Simulation summary

GGA-PBEsol run on ordered K₁.₅Na₀.₅AuSb (Pm) finished: lowest zone-center optical phonon frequency (negative if imaginary) = 40.58 cm-1
PET-OMat-S (machine-learned potential) run on BaEuIrZn₆ (P3m1) (remark: doubtful: it relaxed to a cell whose proportions differ from the given one's by over 8%) finished: lowest zone-center optical phonon frequency (negative if imaginary) = 43.72 cm-1
PET-OMat-S (machine-learned potential) run on LaYLiAl (P4mm) finished: lowest zone-center optical phonon frequency (negative if imaginary) = 84.26 cm-1
PET-MAD-S 1.6 (machine-learned potential) run on Ti2WP2 (P4/mbm) finished: lowest zone-center optical phonon frequency (negative if imaginary) = 119.3 cm-1
PET-OMat-S (machine-learned potential) run on CuGeF₆ (R-3) finished: lowest zone-center optical phonon frequency (negative if imaginary) = -120.0 cm-1
GGA-PBEsol run on Fe₂Al₃ (I4/mmm) finished: lowest zone-center optical phonon frequency (negative if imaginary) = 190.5 cm-1
MACE-MPA-0 (machine-learned potential) run on HfPd₂In (P4/mmm), (001) in-plane biaxial strain of +0.8% finished: lowest zone-center optical phonon frequency (negative if imaginary) = 71.56 cm-1
GGA-PBEsol run on ordered GeS₀.₇₅Te₀.₂₅ (Amm2) finished: lowest zone-center optical phonon frequency (negative if imaginary) = -88.94 cm-1